First-principles data

Q: What does r2SCAN meta-GGA give for V5Cu (Cmmm)?
A: The atomic volume is 13.0 Å³ per atom.